Calculated properties

We ran PBEsol on Al2Ga3InN6 (P-4m2) and found that its θD from elastic constants is 611.5 K. When WBa2O5 (C2/c) is calculated with HSE06, the θD from elastic constants is 321.9 K. When RaMgPH (P3m1) is calculated with PBEsol, the θD from elastic constants is 265.4 K. When GaAgMgCa (F-43m) is calculated with PBEsol, the θD from elastic constants is 257.0 K. We ran LDA on Zn4SSeTe2 (I-42m) and found that its θD from elastic constants is 267.7 K. We ran PBEsol on Li2Sr2BrCl5 (P1) and found that its θD from elastic constants is 207.2 K. When Al4InN5 (Imm2) is calculated with PET-OMAD-S (machine-learned potential), the θD from elastic constants is 695.3 K. We ran SevenNet-l3i5 (machine-learned potential) on Nb2YKCs2O8 (P3m1) and found that its θD from elastic constants is 277.5 K. When GaCuMgSe3 (Cm) is calculated with PBEsol, the θD from elastic constants is 251.0 K. We ran HSE06 on Y3ZnN (Pmmm) and found that its θD from elastic constants is 262.6 K. When Zn4MgSTe4 (I-4) is calculated with PBEsol, the θD from elastic constants is 229.9 K. When NiTaHf2 (P4/mmm) is calculated with PBEsol, the θD from elastic constants is 236.0 K. We ran HSE06 on ZnSr2Mg (P4/mmm) and found that its θD from elastic constants is 198.0 K. When Zn2AcPAsN3 (Cm) is calculated with PET-OMat-S (machine-learned potential), the θD from elastic constants is 260.2 K. We ran PBEsol on BeZnS2 (Pmn21) and found that its θD from elastic constants is 478.9 K. When Al4PAsSb2 (Pmm2) is calculated with PET-OMat-S (machine-learned potential), the θD from elastic constants is 336.9 K. We ran PET-MAD-S 1.6 (machine-learned potential) on Ga4PAs2Sb (Pmm2) and found that its θD from elastic constants is 321.0 K. We ran SevenNet-l3i5 (machine-learned potential) on Zn3HgS3Se (Pm) and found that its θD from elastic constants is 238.8 K. When W2Ta2CN3 (Pm) is calculated with PBEsol, the θD from elastic constants is 603.7 K. We ran PBEsol on SrCaSb2O4Cl2 (Amm2) and found that its θD from elastic constants is 264.8 K. We ran PBEsol on In2MgSiO6 (R3) and found that its θD from elastic constants is 586.2 K. We ran PBEsol on AlGaScN3 (P3m1) and found that its θD from elastic constants is 807.2 K. We ran SG4 on CaCdOS (P63mc) and found that its θD from elastic constants is 320.9 K. When Al2GaTi (I4/mmm) is calculated with PBEsol, the θD from elastic constants is 576.3 K.